DFT results

1. Mg5OSe4 (I-4m2): PBEsol static dielectric constant 8.5
2. Rb2Ag2ThS4 (C2/m): PBEsol static dielectric constant 11.6